Calculated properties

collision-limit rate theory on ωB97M-V//ωB97X-D3(BJ) run on the gas-phase ligand exchange CoCp(CO)2 + AlH3 → CoH(CO)2 + AlH2Cp (remark: not checked against measurements; no saddle was found, and the real rate may be far lower; one step's saddle wasn't found in DFT; needs a change of spin, so may be far slower) finished: log10 of an upper bound on the reaction probability per collision (100 °C, triplet path, high-pressure limit) = -12.4, log10 of an upper bound on the reaction probability per collision (200 °C, triplet path, high-pressure limit) = -9.0, log10 of an upper bound on the reaction probability per collision (300 °C, triplet path, high-pressure limit) = -6.9, log10 of an upper bound on the reaction probability per collision (400 °C, triplet path, high-pressure limit) = -5.3
collision-limit rate theory on ωB97M-V//ωB97X-D3(BJ) run on exchange reaction ScBr₃(g) + Si₂H₆(g) → ScHBr₂(g) + SiH₃SiH₂Br(g) (remark: not checked against measurements; no saddle was found, and the real rate may be far lower) finished: log10 per-collision reaction probability (upper bound, 100 °C, high-pressure limit) = -16.7, log10 per-collision reaction probability (upper bound, 200 °C, high-pressure limit) = -12.8, log10 per-collision reaction probability (upper bound, 300 °C, high-pressure limit) = -10.2, log10 per-collision reaction probability (upper bound, 400 °C, high-pressure limit) = -8.4